First-principles data

barium gold nitride (Ba2AuN) (R-3m), (11-20) surface plane, film thickness 18.0 Å | WC (remark: doubtful: it includes the strain energy of another functional's geometry) | specific surface energy: 0.69 J m-2
Ag-Cu compound Ag7Cu2 (P-3m1), (10-10) surface plane, film thickness 9.8 Å | EAM (force field) | specific surface energy: 0.96 J m-2
Mg2STe(1 1 0) surface (I-42d), film thickness 10.7 Å | PET-OMAD-S (machine-learned potential) | specific surface energy: 0.45 J m-2
V4Rh (C2/m), (001) surface, 10.5 Å film | HISS (remark: doubtful: it includes the strain energy of another functional's geometry) | specific surface energy: 3.06 J m-2
titanium zinc nitride (Ti3ZnN) (P6_3/mmc), (10-10) surface plane, film thickness 9.8 Å | HSE06 hybrid DFT (remark: doubtful: it includes the strain energy of another functional's geometry) | specific surface energy: 2.16 J m-2
Cu3SbTe4 (Pmn21), (010) surface, 14.6 Å film | DFT (PBEsol) | specific surface energy: 0.30 J m-2
Ru-Rh-Pt-Al compound RuRhPtAl3 (Amm2), (0 1 0) surface plane, film thickness 8.3 Å | PET-OMAD-S (machine-learned potential) | specific surface energy: 2.04 J m-2
Mo-Rh-Cu compound MoRh2Cu (I4/mmm), (1 0 0) surface plane, film thickness 3.8 Å | BEEF-vdW (remark: doubtful: it includes the strain energy of another functional's geometry) | specific surface energy: 2.30 J m-2
distrontium silicate (Sr2SiO4) (Fddd), (0 0 1) surface plane, film thickness 12.9 Å | PBEsol+D3(BJ) (remark: doubtful: it includes the strain energy of another functional's geometry) | specific surface energy: 1.10 J m-2
zirconium nickel silicide (ZrNiSi2) (Cmcm), (1 0 0) surface plane, film thickness 9.2 Å | HISS (remark: doubtful: it includes the strain energy of another functional's geometry) | specific surface energy: 2.02 J m-2
CrZrCN(11-20) surface (R3m), film thickness 4.7 Å | PET-OMat-S (machine-learned potential) (remark: not the ground state) | specific surface energy: 2.33 J m-2
lanthanum yttrium scandium oxide (LaY2ScO6) (Cm), (0 1 0) surface plane, film thickness 7.4 Å | vdW-DF-C09 (remark: doubtful: it includes the strain energy of another functional's geometry) | specific surface energy: 1.33 J m-2
barium palladium aluminum antimonide (Ba2Pd6AlSb) (R-3m), (11-20) surface plane, film thickness 6.8 Å | optB88-vdW (remark: doubtful: it includes the strain energy of another functional's geometry) | specific surface energy: 0.80 J m-2
AuAsTe(1 0 0) surface (C2/m), film thickness 17.7 Å | MACE-MPA-0 (machine-learned potential) | specific surface energy: 0.12 J m-2
sodium holmium chloride (Na3HoCl6) (P2_1/c), (0 1 0) surface plane, film thickness 3.6 Å | PET-OMat-S+D3(BJ) (machine-learned potential) | specific surface energy: 0.52 J m-2
La-Pd-Sn compound LaPd2Sn2 (C2/m), (1 1 0) surface plane, film thickness 13.0 Å | PET-OMat-S (machine-learned potential) | specific surface energy: 0.89 J m-2
Pd-Al compound Pd6Al5 (Immm), (0 0 1) surface plane, film thickness 6.4 Å | HSE06 hybrid DFT (remark: doubtful: it includes the strain energy of another functional's geometry) | specific surface energy: 1.33 J m-2
Ca-Au-Zn compound Ca2Au2Zn (P4/mbm), (1 0 0) surface plane, film thickness 7.3 Å | MS0 (remark: doubtful: it includes the strain energy of another functional's geometry) | specific surface energy: 0.78 J m-2
Nb2Au3 (I4/mmm), (110) surface, 4.1 Å film | SevenNet-0 (machine-learned potential) | specific surface energy: 1.20 J m-2
GaAlPAs(11-20) surface (P3m1), film thickness 7.8 Å | MS2 (remark: doubtful: it includes the strain energy of another functional's geometry) | specific surface energy: 0.77 J m-2
silver iron oxide (AgFeO2) (C2/c), (0 0 1) surface plane, film thickness 7.4 Å | DFT (PBEsol) | specific surface energy: 0.56 J m-2
Zn2SeTe(0 1 0) surface (Cm), film thickness 6.2 Å | MACE-MPA-0+D3(BJ) (machine-learned potential) | specific surface energy: 0.47 J m-2
calcium magnesium oxide (Ca2MgO3) (Immm), (0 0 1) surface plane, film thickness 9.8 Å | DFT-LDA (remark: doubtful: it includes the strain energy of another functional's geometry) | specific surface energy: 1.65 J m-2
SrVZnF6 (P312), (11-20) surface, 8.1 Å film | PET-OMat-S (machine-learned potential) | specific surface energy: 0.58 J m-2
L12 ZrPt3(1 1 1) surface (Pm-3m), film thickness 6.9 Å | PET-MAD-S 1.6 (machine-learned potential) | specific surface energy: 1.99 J m-2
Ti-Ag compound TiAg2 (P6/mmm), (10-11) surface plane, film thickness 11.1 Å | HISS (remark: doubtful: it includes the strain energy of another functional's geometry) | specific surface energy: 1.13 J m-2
magnesium mercury sulfide (MgHgS2) (Cm), (0 1 0) surface plane, film thickness 6.2 Å | MACE-MPA-0 (machine-learned potential) | specific surface energy: 0.37 J m-2
Zr2GaN (R3m), (11-20) surface, 4.8 Å film | SevenNet-l3i5 (machine-learned potential) | specific surface energy: 1.42 J m-2
TiCoGeSi(1 0 0) surface (Pmn2_1), film thickness 7.6 Å | SevenNet-0 (machine-learned potential) | specific surface energy: 1.12 J m-2
Zn5STe4(1 0 0) surface (Imm2), film thickness 6.3 Å | vdW-DF2 (remark: doubtful: it includes the strain energy of another functional's geometry) | specific surface energy: 0.29 J m-2
Co-Ni-Al compound Co2NiAl3 (P3m1), (11-20) surface plane, film thickness 5.4 Å | HISS (remark: doubtful: it includes the strain energy of another functional's geometry) | specific surface energy: 1.48 J m-2
LaPtGa3 (I4mm), (100) surface, 8.7 Å film | r2SCAN+SOC (remark: doubtful: it includes the strain energy of another functional's geometry) | specific surface energy: 1.20 J m-2